Calculated properties

CoSeS (Pmn21) | r2SCAN meta-GGA | largest local moment: 1.09 Bohr magnetons | saturation magnetization: 0.24 T | magnitude of the spin polarization at the Fermi level: 100 % | energetic preference for ferromagnetism over the lowest-lying alternative ordering: 64 meV per magnetic atom
NiCoS4 (#14) | r2SCAN meta-GGA | largest local moment: 1.27 Bohr magnetons | saturation magnetization: 0.13 T | magnitude of the spin polarization at the Fermi level: 100 % | energetic preference for ferromagnetism over the lowest-lying alternative ordering: -24 meV per magnetic atom
Cu3SiO4 (Cmme) | r2SCAN meta-GGA | largest local moment: 0.61 Bohr magnetons | saturation magnetization: 0.00 T | energetic preference for ferromagnetism over the lowest-lying alternative ordering: -28 meV per magnetic atom
Cs4Ni3F10 (Cmce) | r2SCAN+U | largest local moment: 1.73 Bohr magnetons | saturation magnetization: 0.00 T | energetic preference for ferromagnetism over the lowest-lying alternative ordering: -14 meV per magnetic atom
NiTiTeO6 (#163) | r2SCAN+U | largest local moment: 1.76 Bohr magnetons | saturation magnetization: 0.00 T | energetic preference for ferromagnetism over the lowest-lying alternative ordering: -4 meV per magnetic atom
BaPr3Ni2O8 (#38) | r2SCAN+U (remark: 4f moments left out; the magnetic order is undecided) | largest local moment: 1.53 Bohr magnetons | saturation magnetization: 0.19 T | energetic preference for ferromagnetism over the lowest-lying alternative ordering: 0.0 meV per magnetic atom
spinel ZnFe2O4 (Fd-3m) | HSE06 hybrid DFT | largest local moment: 4.06 Bohr magnetons | saturation magnetization: 1.55 T; vs expt.: ordered moment 4 μB (spinel, for Fe, extrapolated to 0 K); ZnFe2O4 (cubic spinel, Fd-3m): saturation magnetisation 0.289 T (film, nanostructure, 298 K, as-sputtered in 27 mTorr O2, nanocrystalline, cation-disordered)
Ca3V2O7 (#36) | r2SCAN+U | largest local moment: 0.77 Bohr magnetons
YFe3Al9 (C2/m) | r2SCAN meta-GGA | largest local moment: 2.05 Bohr magnetons | saturation magnetization: 0.28 T | magnitude of the spin polarization at the Fermi level: 21 % | energetic preference for ferromagnetism over the lowest-lying alternative ordering: 27 meV per magnetic atom
CuFeO(PO4) (#62) | r2SCAN+U | largest local moment: 3.94 Bohr magnetons | saturation magnetization: 0.00 T | energetic preference for ferromagnetism over the lowest-lying alternative ordering: -59 meV per magnetic atom
lithium hexafluorovanadate(III) (Li3VF6) (#33) | r2SCAN+U (remark: the magnetic order is undecided) | largest local moment: 1.53 Bohr magnetons | saturation magnetization: 0.23 T | energetic preference for ferromagnetism over the lowest-lying alternative ordering: 0.0 meV per magnetic atom
molybdenum(III) metaphosphate (MoP3O9) (#9) | r2SCAN+U (remark: the magnetic order is undecided) | largest local moment: 1.79 Bohr magnetons | saturation magnetization: 0.00 T | energetic preference for ferromagnetism over the lowest-lying alternative ordering: 0.0 meV per magnetic atom
alpha-copper pyroarsenate | r2SCAN meta-GGA | largest local moment: 0.70 Bohr magnetons | saturation magnetization: 0.00 T | energetic preference for ferromagnetism over the lowest-lying alternative ordering: -27 meV per magnetic atom
YMnNi4 (#216) | r2SCAN meta-GGA | largest local moment: 4.14 Bohr magnetons | saturation magnetization: 0.80 T | magnitude of the spin polarization at the Fermi level: 73 % | energetic preference for ferromagnetism over the lowest-lying alternative ordering: 29.1 meV per magnetic atom
Fe6AlGe (#166) | r2SCAN meta-GGA | largest local moment: 2.68 Bohr magnetons | saturation magnetization: 1.78 T | magnitude of the spin polarization at the Fermi level: 62 % | energetic preference for ferromagnetism over the lowest-lying alternative ordering: 29 meV per magnetic atom
NbV2O7 (Pa-3) | r2SCAN+U | largest local moment: 0.34 Bohr magnetons | saturation magnetization: 0.07 T | magnitude of the spin polarization at the Fermi level: 99 % | energetic preference for ferromagnetism over the lowest-lying alternative ordering: 10 meV per magnetic atom
MnV2TeO7 (#2) | r2SCAN+U | largest local moment: 4.11 Bohr magnetons | saturation magnetization: 0.56 T | energetic preference for ferromagnetism over the lowest-lying alternative ordering: 2 meV per magnetic atom
Li3Cu2O4 (#12) | r2SCAN meta-GGA (remark: the magnetic order is undecided) | largest local moment: 0.36 Bohr magnetons | saturation magnetization: 0.13 T | magnitude of the spin polarization at the Fermi level: 100 % | energetic preference for ferromagnetism over the lowest-lying alternative ordering: 1 meV per magnetic atom
oP10-iron tetraboride | r2SCAN meta-GGA (remark: the magnetic order is undecided) | largest local moment: 0.13 Bohr magnetons | saturation magnetization: 0.06 T | magnitude of the spin polarization at the Fermi level: 57.9 % | energetic preference for ferromagnetism over the lowest-lying alternative ordering: 2 meV per magnetic atom
Cs2V4O9 (#122) | r2SCAN meta-GGA | largest local moment: 0.65 Bohr magnetons | saturation magnetization: 0.00 T | energetic preference for ferromagnetism over the lowest-lying alternative ordering: -11 meV per magnetic atom
Mn3Ga2O8 (C2/m) | r2SCAN meta-GGA | largest local moment: 3.20 Bohr magnetons | saturation magnetization: 0.00 T | energetic preference for ferromagnetism over the lowest-lying alternative ordering: -27 meV per magnetic atom
Fe4Ni3 (#2) | r2SCAN meta-GGA | largest local moment: 2.93 Bohr magnetons | saturation magnetization: 1.97 T | magnitude of the spin polarization at the Fermi level: 60 % | energetic preference for ferromagnetism over the lowest-lying alternative ordering: 53 meV per magnetic atom
FeCu2Al4 (#139) | r2SCAN meta-GGA | largest local moment: 1.62 Bohr magnetons | saturation magnetization: 0.00 T | magnitude of the spin polarization at the Fermi level: 0.00 % | energetic preference for ferromagnetism over the lowest-lying alternative ordering: -75 meV per magnetic atom
CoRuO4 (Cmmm) | r2SCAN meta-GGA | largest local moment: 0.36 Bohr magnetons | saturation magnetization: 0.00 T | magnitude of the spin polarization at the Fermi level: 0.00 % | energetic preference for ferromagnetism over the lowest-lying alternative ordering: -14 meV per magnetic atom
Nb3Co3C (#227) | r2SCAN meta-GGA | largest local moment: 1.76 Bohr magnetons | saturation magnetization: 0.56 T | magnitude of the spin polarization at the Fermi level: 5 % | energetic preference for ferromagnetism over the lowest-lying alternative ordering: 53 meV per magnetic atom
Ti6PtGa (#200) | r2SCAN meta-GGA (remark: the magnetic order is undecided) | largest local moment: 0.08 Bohr magnetons | saturation magnetization: 0.06 T | magnitude of the spin polarization at the Fermi level: 2 % | energetic preference for ferromagnetism over the lowest-lying alternative ordering: 0.0 meV per magnetic atom
FeAs2O6 (#162) | r2SCAN+U | largest local moment: 3.55 Bohr magnetons | saturation magnetization: 0.00 T | energetic preference for ferromagnetism over the lowest-lying alternative ordering: -4 meV per magnetic atom
MnZrO3 (#148) | r2SCAN+U | largest local moment: 4.23 Bohr magnetons | saturation magnetization: 0.00 T | energetic preference for ferromagnetism over the lowest-lying alternative ordering: -11 meV per magnetic atom
Hf2Co2Ni5 (C2/m) | r2SCAN meta-GGA (remark: the magnetic order is undecided) | largest local moment: 1.62 Bohr magnetons | saturation magnetization: 0.00 T | magnitude of the spin polarization at the Fermi level: 0.00 % | energetic preference for ferromagnetism over the lowest-lying alternative ordering: -2 meV per magnetic atom
Sc3Ni8Ag (#160) | r2SCAN meta-GGA (remark: the magnetic order is undecided) | largest local moment: 0.13 Bohr magnetons | saturation magnetization: 0.05 T | magnitude of the spin polarization at the Fermi level: 17 % | energetic preference for ferromagnetism over the lowest-lying alternative ordering: 0.0 meV per magnetic atom
MgRuO4 (#13) | r2SCAN meta-GGA | largest local moment: 0.82 Bohr magnetons | saturation magnetization: 0.00 T | energetic preference for ferromagnetism over the lowest-lying alternative ordering: -55 meV per magnetic atom
Co5Ge3 (C2/c) | r2SCAN meta-GGA | largest local moment: 1.48 Bohr magnetons | saturation magnetization: 0.00 T | magnitude of the spin polarization at the Fermi level: 0.00 % | energetic preference for ferromagnetism over the lowest-lying alternative ordering: -21 meV per magnetic atom